DFT results

ordered NiAl1.5In0.5 in Pn-3m; MACE-MPA-0 (machine-learned potential); G_VRH 41.80 GPa; isotropic Young's modulus in the Voigt–Reuss–Hill (VRH) scheme 109.1 GPa; frequency of the highest optical mode at Γ in the computed cell 277.5 cm⁻¹; energy relative to the composition-weighted average of NiIn2 and NiAl2 in their Fm-3m forms 73.29 meV per atom; Poisson's ratio ν_H in the Hill approximation 0.305; aggregate compressional wave velocity V_P 5.325 km s⁻¹
AgICl6 in Fm-3m; SevenNet-0 (machine-learned potential); G_VRH 2.21 GPa; isotropic Young's modulus in the Voigt–Reuss–Hill (VRH) scheme 6.46 GPa; elastic stiffness constant C11 29.36 GPa; elastic stiffness constant C12 25.98 GPa; elastic stiffness constant C44 2.65 GPa; Poisson's ratio ν_H in the Hill approximation 0.460
Sn2Pb3S2Te3 in Cm; PET-MAD-S 1.6 (machine-learned potential); G_VRH 15.87 GPa; isotropic Young's modulus in the Voigt–Reuss–Hill (VRH) scheme 39.80 GPa; Poisson's ratio ν_H in the Hill approximation 0.254; aggregate compressional wave velocity V_P 2.628 km s⁻¹; isotropic aggregate V_S 1.510 km s⁻¹; θ_D^el 158.7 K
Rb3Sc2AlSb3H3 in R3; DFT-PBEsol; G_VRH 8.57 GPa; isotropic Young's modulus in the Voigt–Reuss–Hill (VRH) scheme 22.71 GPa; frequency of the highest optical mode at Γ in the computed cell 1558 cm⁻¹; energy relative to the composition-weighted average of RbScSbH and RbAlSbH in their P3m1 forms 16.81 meV per atom; Poisson's ratio ν_H in the Hill approximation 0.326; aggregate compressional wave velocity V_P 3.054 km s⁻¹